compound, symmetry, system, theory, electron band mass [m₀]
GaSiTe, "R-3m, rhombohedral", -, "HSE06 with spin-orbit coupling where it matters, over all directions", 0.25
Tl2TeCl6, "Fm-3m, cubic", -, HSE06 with spin-orbit coupling where it matters, 0.61
BaCa2Cd6P6, "P-31m, trigonal", -, "r²SCAN, over all directions", 0.15
ScSbSe2S, "Pnma, orthorhombic", carriers: electrons, "HSE06 with spin-orbit coupling where it matters, over all directions", 0.86
cubic pyrochlore Bi2Ti2O7, -, -, "r²SCAN, without spin-orbit coupling, over all directions", 1.86
BeSnP2, "Pna21, orthorhombic", -, "HSE06 with spin-orbit coupling where it matters, over all directions", 0.45
Mg2SeS, R-3m, -, "HSE06 with spin-orbit coupling where it matters, over all directions", 0.50
PtGeIrAsS2, "Pc, monoclinic", carriers: electrons, "HSE06 with spin-orbit coupling where it matters, over all directions", 0.49